Crystal, Symmetry, Theory, Electronic permittivity
aluminium orthovanadate (AlVO₄), "P2/c, #13", r2SCAN, 6.28